[PBEsol] CaRh3Ga2 in P6/mmm, neutral Rh vacancy, 36-atom cell: average DOS within approximately ±0.4 eV of the Fermi level = 0.578 states/eV per atom
[r²SCAN] B2 CoFe in Pm-3m, cubic, vanadium at the cobalt position, 1 in 16 (remark: doubtful): average DOS within approximately ±0.4 eV of the Fermi level = 0.457 states/eV per atom, spin polarisation of the electronic states near the Fermi level = -35.90 %, cell spin magnetic moment = 72.84 μB, largest single-site spin moment (m_max) = 3.101 μB